{"formula": "cubic diamond (C)", "case": "O–Sn complex (O_{C}–Sn_{C}), charge -1, C1 symmetry, local vibrational mode: the only one, mainly a stretch of C-O", "xc": "r2SCAN", "share of the mode's kinetic energy (on a C 1.29 Å from the defect's O)": 0.50, "share of the mode's kinetic energy (on the defect's O)": 0.41, "angle of the motion from a ⟨111⟩ direction (for the defect's O) [degrees]": 4}